First-principles data

reaction Mo(CH2CHCH2)Cp(CO)2* → Mo(CH2CHCH)Cp(CO)2* + H* on Mo(110) precovered with 1.7 CH2CHCH2 per nm², A = 1.75 nm²
functional: harmonic transition-state theory on optB88-vdW//rev-vdW-DF2
remark: the same calculation in rev-vdW-DF2 missed its lab check on clean surfaces' barriers; an adsorbed state may be short-lived; may be too fast, as any rise to the separated fragments isn't counted
decadic logarithm of the forward rate coefficient in s⁻¹ at 200 °C: 9.4
decadic logarithm of the forward rate coefficient in s⁻¹ at 300 °C: 10.2
decadic logarithm of the forward rate coefficient in s⁻¹ at 400 °C: 10.7

t-Hf₀.₅Zr₀.₅O₂:Y (P42/nmc) with 6.25% Y on the cation sublattice and 1.56% charge-compensating V_O on the O sublattice, epitaxially strained to the (111) plane of the polar phase at +1% biaxial strain, in its own lowest-energy orientation, single Hf₁₅Zr₁₅Y₂O₆₃ SQS
functional: LDA
remark: not checked against measurements; the tetragonal cell is distorted, and is tetragonal only on average
calculated band gap (counting any defect levels): 4.0 eV

ionizing collision of an electron with a free TiF₄(C₂H₄) molecule producing TiF₃(C₂H₄) + F⁺ + 2e
functional: B2GP-PLYP-D3(BJ)//ωB97X-D3(BJ)
remark: not checked against measurements
thermochemical threshold Eth(0 K): 22.74 eV

gas-phase reaction MoO2Br2 + Si(OSiH3)3 → MoOBr2 + Si(O)(OSiH3)3, second reactant: a molecular model of an E′ centre, which is a threefold Si with an unpaired electron; surface modeled: silica
functional: collision-limit rate theory on r2SCAN-D4//ωB97X-D3(BJ)
remark: not checked against measurements; no saddle was found, and the real rate may be far lower; the pair has a much lower bound form, so the molecule may stay on the site instead; the pair may be trapped as a complex
upper limit to log₁₀ k at 100 °C (high-pressure limit, k in cm³ molecule⁻¹ s⁻¹): -26.4
upper limit to log₁₀ k at 200 °C (high-pressure limit, k in cm³ molecule⁻¹ s⁻¹): -22.6
upper limit to log₁₀ k at 300 °C (high-pressure limit, k in cm³ molecule⁻¹ s⁻¹): -20.1
upper limit to log₁₀ k at 400 °C (high-pressure limit, k in cm³ molecule⁻¹ s⁻¹): -18.3

4-layer stack of MoSi2N4 in AbBcBbA BcCaCcB AbBcBbA BcCaCcB stacking, registry given bottom first, anions in caps
functional: optB86b-vdW
remark: not checked against measurements
valence band edge Ev relative to the vacuum above the top surface: -5.365 eV
conduction band minimum relative to the top vacuum level: -3.791 eV

polar o-HfO₂ with 18.8% of the cations replaced by Nd and 4.69% of the O sites left vacant as compensation, stress-free, one Hf₂₆Nd₆O₆₁ SQS, monodomain, 1 = long axis, 3 = polarization direction with fluorite as the nonpolar reference
functional: r2SCAN+rVV10
remark: not checked against measurements; the polar phase is strongly distorted
d33: -1.6 pm/V
d31: -1.6 pm/V
d32: -0.5 pm/V
d15: 1.7 pm/V
d24: 5.3 pm/V
d33,f of a substrate-clamped film along the c axis: -2.32 pm/V

gas-phase dissociation AlH2(OSiMe3) → AlH(OSiMe3) + H
functional: PBE0-D3(BJ)//ωB97X-D3(BJ)
remark: not checked against measurements
bond cleavage energy at 0 K: 3.36 eV

perovskite phase of PbTiO₃, (001)-oriented film under +1% biaxial strain, Amm2 phase, pseudocubic axes with a ≤ b
functional: PBEsol on r2SCAN+rVV10 geometries
remark: this method missed its lab check
optical dielectric constant along the a axis: 7.24
b-axis optical permittivity: 7.24
ε^∞_cc: 7.62